DFT results

Calculations on Pb₃CdCs₄Br₁₂ (space group Im3̄m) (-1.2% isotropic strain within the (001) plane) with DFT (r2SCAN) yield an energy relative to the unstrained cell of 2.288 meV/atom and a mean in-plane stress, positive in tension of -0.722 GPa.
Calculations on ZnCuTi₂Si₄ (space group P4̄m2) ((110)-plane biaxial strain: +3.6%, cell clamped out of plane) with PET-OMAD-S (machine-learned potential) yield an energy relative to the unstrained cell of 30.27 meV/atom and a mean in-plane stress, positive in tension of 9.075 GPa.
Calculations on In₄Ag₆AuNi (space group Cm) ((010)-plane biaxial strain: +2%, cell clamped out of plane) with PET-OMAD-S (machine-learned potential) yield an energy relative to the unstrained cell of 8.490 meV/atom and a mean in-plane stress, positive in tension of 3.632 GPa.
Calculations on MgGeN₂ (magnesium germanium nitride) (space group P3m1) (+2% isotropic strain within the (0001) plane) with RPBE yield an energy relative to the unstrained cell of 7.924 meV/atom and a mean in-plane stress, positive in tension of 4.842 GPa.
Calculations on Sn₈AuNi (space group C222) (-2.25% axial strain in the [010] direction) with DFT-PBEsol (remark: doubtful) yield an energy relative to the unstrained cell of 3.633 meV/atom.
Calculations on a sheet of GaSe (+1.2% biaxial strain in its plane) with DFT-PBEsol yield an energy relative to the unstrained cell of 1.970 meV/atom and a mean in-plane stress, positive in tension of 1.070 N/m.
Calculations on AlGa₄InSb₆ (space group Cm) (+1.5% isotropic strain within the (001) plane) with DFT (LDA) yield an energy relative to the unstrained cell of 3.719 meV/atom and a mean in-plane stress, positive in tension of 1.380 GPa.
With PET-OMAD-S (machine-learned potential), we obtain for ordered CoGe₀.₅Si₀.₅ (space group P2₁) (-0.8% isotropic strain within the (100) plane) an energy relative to the unstrained cell of 1.548 meV/atom and a mean in-plane stress, positive in tension of -2.787 GPa.
Calculations on MgGeO₃ (magnesium metagermanate) (space group R32) (+2.4% isotropic strain within the (0001) plane) with DFT-PBEsol yield an energy relative to the unstrained cell of 12.61 meV/atom and a mean in-plane stress, positive in tension of 8.772 GPa.
With PBE+D3, we obtain for PbAg₂AsI (space group P3m1) (-1.5% isotropic strain within the (0001) plane) an energy relative to the unstrained cell of 2.131 meV/atom and a mean in-plane stress, positive in tension of -0.824 GPa.
With GFN1-xTB (tight binding), we obtain for FeSi-type cobalt monosilicide ([001], [110] shear strain component = +4.5%) an energy relative to the unstrained cell of 4.795 meV/atom and a shear stress of 2.912 GPa.
With PET-MAD-S 1.6 (machine-learned potential), we obtain for Al₂Sc₅N₇ (space group R3̄m) (-1% axial strain in the [0001] direction) an energy relative to the unstrained cell of 1.531 meV/atom and a uniaxial stress, positive in tension of -4.628 GPa.
With DFT (r2SCAN), we obtain for ordered Sn₂.₂₅Si₀.₇₅O₄ (space group C222) ((001)-plane biaxial strain: +3%, cell clamped out of plane) an energy relative to the unstrained cell of 15.15 meV/atom and a mean in-plane stress, positive in tension of 4.941 GPa.
Calculations on a two-dimensional structure of ordered Mg₀.₅Cd₀.₅Cl₂ (+1% in-plane uniaxial strain perpendicular to the shortest lattice vector) with PET-MAD-S 1.6+D3(BJ) (machine-learned potential) yield an energy relative to the unstrained cell of 0.417 meV/atom and a uniaxial stress, positive in tension of 0.327 N/m.
With PET-OMat-S+D3(BJ) (machine-learned potential), we obtain for a sheet of In4Se3S (+0.8% biaxial strain in its plane) an energy relative to the unstrained cell of 0.930 meV/atom and a mean in-plane stress, positive in tension of 0.529 N/m.
Calculations on SnPb2S3 (space group Immm) (+4.5% biaxial strain in the (001) plane) with WC yield an energy relative to the unstrained cell of 30.88 meV/atom and a mean in-plane stress, positive in tension of 4.230 GPa.